First-principles data

| Compound | Space group | Theory | Result |
|---|---|---|---|
| PbZrS3 | Pnma, #62 | r2SCAN meta-GGA | gap slope with pressure -97.2 meV/GPa; theoretical gap slope with log volume 2.88 eV; theoretical least direct gap slope with log volume 2.82 eV; hydrostatic bulk modulus 29.6 GPa |
| Mg2CoSn2 | P21/m, #11 | r2SCAN meta-GGA | magnetic moment 0.00 μB per atom |
| LiScZrS4 | Imma, #74 | r2SCAN + SOC | valence split off energy 0.10 eV; valence spin splitting 0.00 meV; valence spin splitting coefficient α 0.00 eV Å; conduction spin splitting 0.00 meV; conduction spin splitting coefficient α 0.00 eV Å |
| Cs4RbKAs2 | P-6m2, #187 | r2SCAN+rVV10 | hole mass (in the ab plane) 2.4 m_e; hole mass (along c) 2.8 m_e |
| MnCo4Ga3 | Pmmm, #47 | r2SCAN meta-GGA | electrons per atom (filled shells, Ga 4p) 2.5; band centre from the Fermi level (filled shells, Ga 4p) -4.31 eV |
| V6O7F5 | P1, #1 | r2SCAN+U | elastic constant (C11) 227 GPa; elastic constant (C12) 149 GPa; elastic constant (C13) 136 GPa; elastic constant (C22) 263 GPa; elastic constant (C23) 121 GPa; elastic constant (C33) 311 GPa |
| CaBi4Si3O13 | P63, #173 | r2SCAN meta-GGA | gap slope with pressure -0.8 meV/GPa; theoretical gap slope with log volume 0.07 eV; theoretical least direct gap slope with log volume -1.14 eV; hydrostatic bulk modulus 82.9 GPa |
| Co2Fe3P6TeO24 | P1, #1 | r2SCAN+U | magnetisation 0.053 T |
| SrAlSn2 | P21/m | r2SCAN meta-GGA | formation energy -0.38 eV per atom |
| Y2Al2GeSi | Amm2, #38 | r2SCAN meta-GGA | absorption of a small sphere in water (400 to 700 nm) 11 μm²/μm³; absorption of a small sphere in water (700 to 1350 nm) 4.5 μm²/μm³ |
| VRh2Al3 | P4/mmm, #123 | r2SCAN meta-GGA | resistivity times mean free path along worst axis 36.5 ×10⁻¹⁶ Ω m² |
| EuSn2Br6 | R-3m | r2SCAN+rVV10 | plasma frequency 0.46 eV; rms Fermi velocity 1.36 ×10⁵ m/s; resistivity times mean free path 523 ×10⁻¹⁶ Ω m²; lowest plasma frequency 0.09 eV; highest plasma frequency 0.56 eV; resistivity times mean free path along best axis 357 ×10⁻¹⁶ Ω m² |